Computed values

- tetragonal PdF4 (space group I41md), Au_Pd defect, 1 out of 8: HISS computed widest gap near the Fermi level 3.149 eV, computed gap between filled and empty levels 3.149 eV, net spin moment of the cell 1 μB, largest spin moment on one atom 0.475 μB
- Co2InSn2Pb (space group Cmmm): DFT (PBEsol) volume 18.3 Å³ per atom
- SrRh2B2N (space group I4/mmm), neutral N vacancy, 30-atom cell: HISS density of states within about 0.4 eV of the Fermi level 0.152 states/eV per atom
- tetragonal CdZn2SeTe2 (space group I-4m2), (100) surface plane, thickness t = 4.3 Å: DFT (PBEsol) electron affinity 3.46 eV
- triclinic CuAuB2S4 (space group P1): DFT (r2SCAN) density 5.033 g/cm³, mean distance to the nearest neighbour 1.940 Å, lattice constant a 4.184 Å, lattice constant b 4.717 Å, lattice constant c 6.869 Å, mean distance from Cu to its 5 nearest neighbours 2.386 Å
- trigonal Zr6NO (space group P-31c), V_O^0 defect, 32-site supercell: DFT (r2SCAN) density of states within about 0.4 eV of the Fermi level 0.675 states/eV per atom
- monoclinic Ti4VO8 (space group C2/m), v_Ti^0 defect (site 3 of 3), 26-site supercell: DFT (PBEsol) density of states within about 0.4 eV of the Fermi level 0.325 states/eV per atom, net spin moment of the cell 0.000 μB, largest spin moment on one atom 0.000 μB, spin polarisation near the Fermi level 9.83 %
- rhombohedral La2SeF2Cl2 (space group R-3m), two-dimensional (2D) nanosheet, 2-layer-thick film: rVV10 hole mass (harmonic mean over directions) 0.629 m_e
- HfRhPtZn (space group I-4m2), Ga substituting for Pt, 1 in 8: DFT (PBEsol) substitution energy 1.86 eV
- monoclinic AlIn8As9 (space group Cm), near pair: WC (remark: doubtful: it includes the strain energy of another functional's geometry) interaction energy of the pair (negative for attraction) -0.011 eV
- Cd4Hg3Se2Te5 (space group P1): DFT (r2SCAN) computed gap between filled and empty levels 0.199 eV, computed widest gap near the Fermi level 0.200 eV
- orthorhombic Cs2Li2HfSe4 (space group C222), O_i^0 defect, 36-site supercell: hybrid DFT (HSE06) computed widest gap near the Fermi level 3.440 eV, computed gap between filled and empty levels 3.440 eV
- orthorhombic GeSiO4 (space group Cmmm), Br_O defect (next to 1 Ge and 2 Si), 1 out of 16: MACE-MPA-0 (machine-learned potential) substitution energy 6.07 eV
- SnGeC5Si (space group I-4): DFT (r2SCAN) onset of strong absorption (10 per μm) 3.515 eV, reflectance at 589 nm 26.08 %, refractive index at 589 nm 3.085, extinction coefficient at 589 nm 0.076, refractive index at 193 nm 3.369, extinction coefficient at 193 nm 2.027
- orthorhombic CoNi3Cu4 (space group Cmm2), V_Co^0 defect, 32-site supercell: DFT (PBEsol) density of states within about 0.4 eV of the Fermi level 1.068 states/eV per atom, spin polarisation near the Fermi level -46.61 %, net spin moment of the cell 8.828 μB, largest spin moment on one atom 1.676 μB
- monoclinic Cu2CdIn2Se5 (space group Cm), (010) surface plane, thickness t = 6.2 Å: DFT (r2SCAN) electron affinity 4.58 eV
- ScZrGe (space group P4/nmm), (001) surface, 7.5 Å film: DFT (r2SCAN) density of states within about 0.2 eV of the Fermi level 0.505 states/eV per atom
- monoclinic Cs2SrSn2Se4 (space group C2/m): SG4 (remark: without LO-TO splitting) top optical phonon 203 cm⁻¹
- TiNb3C2N2 (space group I4/mmm), (100) surface, 8.8 Å film: hybrid DFT (HSE06) (remark: doubtful: it includes the strain energy of another functional's geometry) surface energy 1.51 J/m²
- rhombohedral VTi3C3N (space group R3m): PBEsol+DMFT largest lasting moment of a d shell in the paramagnet 0.120 μB, largest instantaneous moment of a d shell 1.731 μB, mass enhancement of the quasiparticles 1.130
- orthorhombic Ir2SnPb (space group Amm2): MACE-MPA-0 (machine-learned potential) volume 20.8 Å³ per atom
- 3C-AlN, Ni_Al defect, 1 out of 27: hybrid DFT (HSE06) computed gap between filled and empty levels 2.686 eV, net spin moment of the cell 3 μB, largest spin moment on one atom 1.880 μB
- cubic TiIrCuAl (space group F-43m), V_Cu^0 defect, 32-site supercell: DFT (r2SCAN) density of states within about 0.4 eV of the Fermi level 0.651 states/eV per atom
- orthorhombic La4GeP2 (space group Cmcm): vdW-DF3-opt2 (remark: doubtful: it includes the strain energy of another functional's geometry) energy of formation -1.17 eV per atom